Computed values

At the GGA-PBEsol level, diffusion of beryllium-site calcium via beryllium vacancies in wurtzite beryllia (space group P6<sub>3</sub>mc) (path: the lowest for long-range travel within one plane, charge -2) (remark: a rival form or path lies close; not checked against measurements) shows a lowest eigenvalue of the saddle-point elastic dipole tensor relative to the orientation-averaged ground state (positive for lattice expansion) of -5.6 eV, a ΔP<sub>2</sub> (ΔP<sub>1</sub> ≤ ΔP<sub>2</sub> ≤ ΔP<sub>3</sub>), principal values of the saddle-point elastic dipole minus the orientation-averaged ground-state dipole, positive = expansive of 3.7 eV and a highest principal value of the activation elastic dipole tensor (saddle point minus orientation-averaged ground state, positive for expansion) of 6.6 eV.
At the GGA-PBEsol level, copper hopping between interstitial positions in fluorite calcium difluoride (path: the lowest for long-range travel, charge +2) (remark: a rival form or path lies close; the supercell may bias an open shell's anisotropy; not checked against measurements) shows a lowest eigenvalue of the saddle-point elastic dipole tensor relative to the orientation-averaged ground state (positive for lattice expansion) of 1.5 eV, a ΔP<sub>2</sub> (ΔP<sub>1</sub> ≤ ΔP<sub>2</sub> ≤ ΔP<sub>3</sub>), principal values of the saddle-point elastic dipole minus the orientation-averaged ground-state dipole, positive = expansive of 6.3 eV and a highest principal value of the activation elastic dipole tensor (saddle point minus orientation-averaged ground state, positive for expansion) of 10.9 eV.
According to GGA-PBEsol, Li migration by the vacancy mechanism in MgO (space group Fm-3m) (path: the lowest for long-range travel, on Mg's site, paired with a vacancy of Mg, charge -3) (remark: the pair may not be bound; a rival form or path lies close; not checked against measurements) has a lowest eigenvalue of the saddle-point elastic dipole tensor relative to the orientation-averaged ground state (positive for lattice expansion) of -0.3 eV, a ΔP<sub>2</sub> (ΔP<sub>1</sub> ≤ ΔP<sub>2</sub> ≤ ΔP<sub>3</sub>), principal values of the saddle-point elastic dipole minus the orientation-averaged ground-state dipole, positive = expansive of 4.2 eV and a highest principal value of the activation elastic dipole tensor (saddle point minus orientation-averaged ground state, positive for expansion) of 12.8 eV.
According to r²SCAN, aluminum hopping between interstitial positions in zincblende indium(III) phosphide (path: the lowest for long-range travel, charge +1) (remark: a rival form or path lies close; this method missed its lab check) has a lowest eigenvalue of the saddle-point elastic dipole tensor relative to the orientation-averaged ground state (positive for lattice expansion) of -5.4 eV, a ΔP<sub>2</sub> (ΔP<sub>1</sub> ≤ ΔP<sub>2</sub> ≤ ΔP<sub>3</sub>), principal values of the saddle-point elastic dipole minus the orientation-averaged ground-state dipole, positive = expansive of -5.4 eV and a highest principal value of the activation elastic dipole tensor (saddle point minus orientation-averaged ground state, positive for expansion) of 4.5 eV.
According to r²SCAN, molybdenum hopping between interstitial positions in theta-aluminium oxide (path: the lowest for long-range travel along one line, charge +2) (remark: a rival form or path lies close; the supercell may bias an open shell's anisotropy; not checked against measurements) has a lowest eigenvalue of the saddle-point elastic dipole tensor relative to the orientation-averaged ground state (positive for lattice expansion) of -28.0 eV, a ΔP<sub>2</sub> (ΔP<sub>1</sub> ≤ ΔP<sub>2</sub> ≤ ΔP<sub>3</sub>), principal values of the saddle-point elastic dipole minus the orientation-averaged ground-state dipole, positive = expansive of 7.4 eV and a highest principal value of the activation elastic dipole tensor (saddle point minus orientation-averaged ground state, positive for expansion) of 24.4 eV.
According to RPBE, diffusion of tungsten-site manganese via tungsten vacancies in bcc wolfram (path: the lowest for long-range travel) (remark: the same calculation in PBEsol missed its lab check) has a lowest eigenvalue of the saddle-point elastic dipole tensor relative to the orientation-averaged ground state (positive for lattice expansion) of -6.0 eV, a ΔP<sub>2</sub> (ΔP<sub>1</sub> ≤ ΔP<sub>2</sub> ≤ ΔP<sub>3</sub>), principal values of the saddle-point elastic dipole minus the orientation-averaged ground-state dipole, positive = expansive of 1.9 eV and a highest principal value of the activation elastic dipole tensor (saddle point minus orientation-averaged ground state, positive for expansion) of 2.2 eV.
According to HSE, palladium hopping between interstitial positions in zircon (ZrSiO<sub>4</sub>) (path: the lowest for long-range travel along one line, charge 0) (remark: a rival form or path lies close; not checked against measurements) has a lowest eigenvalue of the saddle-point elastic dipole tensor relative to the orientation-averaged ground state (positive for lattice expansion) of -2.8 eV, a ΔP<sub>2</sub> (ΔP<sub>1</sub> ≤ ΔP<sub>2</sub> ≤ ΔP<sub>3</sub>), principal values of the saddle-point elastic dipole minus the orientation-averaged ground-state dipole, positive = expansive of -0.7 eV and a highest principal value of the activation elastic dipole tensor (saddle point minus orientation-averaged ground state, positive for expansion) of 2.0 eV.
At the r²SCAN level, La migration by the vacancy mechanism in BN (space group F-43m) (path: the lowest for long-range travel, on B's site, paired with a vacancy of B, charge -3) (remark: not checked against measurements) shows a lowest eigenvalue of the saddle-point elastic dipole tensor relative to the orientation-averaged ground state (positive for lattice expansion) of -18.9 eV, a ΔP<sub>2</sub> (ΔP<sub>1</sub> ≤ ΔP<sub>2</sub> ≤ ΔP<sub>3</sub>), principal values of the saddle-point elastic dipole minus the orientation-averaged ground-state dipole, positive = expansive of 1.4 eV and a highest principal value of the activation elastic dipole tensor (saddle point minus orientation-averaged ground state, positive for expansion) of 19.4 eV.
According to r²SCAN, Cu migration by the interstitial mechanism in rutile GeO2 (space group P42/mnm) (path: the lowest for long-range travel along one line, charge +1) (remark: a rival form or path lies close; not checked against measurements) has a lowest eigenvalue of the saddle-point elastic dipole tensor relative to the orientation-averaged ground state (positive for lattice expansion) of -4.0 eV, a ΔP<sub>2</sub> (ΔP<sub>1</sub> ≤ ΔP<sub>2</sub> ≤ ΔP<sub>3</sub>), principal values of the saddle-point elastic dipole minus the orientation-averaged ground-state dipole, positive = expansive of -1.3 eV and a highest principal value of the activation elastic dipole tensor (saddle point minus orientation-averaged ground state, positive for expansion) of 6.9 eV.
According to GGA-PBEsol, Ag migration by the interstitial mechanism in zinc-blende GaAs (space group F-43m) (path: the lowest for long-range travel, charge +1) (remark: a rival form or path lies close; the same calculation in r2SCAN missed its lab check) has a lowest eigenvalue of the saddle-point elastic dipole tensor relative to the orientation-averaged ground state (positive for lattice expansion) of -0.7 eV, a ΔP<sub>2</sub> (ΔP<sub>1</sub> ≤ ΔP<sub>2</sub> ≤ ΔP<sub>3</sub>), principal values of the saddle-point elastic dipole minus the orientation-averaged ground-state dipole, positive = expansive of 2.9 eV and a highest principal value of the activation elastic dipole tensor (saddle point minus orientation-averaged ground state, positive for expansion) of 2.9 eV.
At the GGA-PBEsol level, manganese hopping between interstitial positions in 3C-carborundum (path: the lowest for long-range travel, charge +1) (remark: a change of spin could lower the barrier; not checked against measurements) shows a lowest eigenvalue of the saddle-point elastic dipole tensor relative to the orientation-averaged ground state (positive for lattice expansion) of -2.9 eV, a ΔP<sub>2</sub> (ΔP<sub>1</sub> ≤ ΔP<sub>2</sub> ≤ ΔP<sub>3</sub>), principal values of the saddle-point elastic dipole minus the orientation-averaged ground-state dipole, positive = expansive of 8.8 eV and a highest principal value of the activation elastic dipole tensor (saddle point minus orientation-averaged ground state, positive for expansion) of 24.8 eV.
At the GGA-PBEsol level, diffusion of zinc-site titanium via zinc vacancies in sphalerite (zinc(II) sulfide) (path: the lowest for long-range travel, charge 0) (remark: a rival form or path lies close; not checked against measurements) shows a lowest eigenvalue of the saddle-point elastic dipole tensor relative to the orientation-averaged ground state (positive for lattice expansion) of -2.0 eV, a ΔP<sub>2</sub> (ΔP<sub>1</sub> ≤ ΔP<sub>2</sub> ≤ ΔP<sub>3</sub>), principal values of the saddle-point elastic dipole minus the orientation-averaged ground-state dipole, positive = expansive of 2.7 eV and a highest principal value of the activation elastic dipole tensor (saddle point minus orientation-averaged ground state, positive for expansion) of 4.1 eV.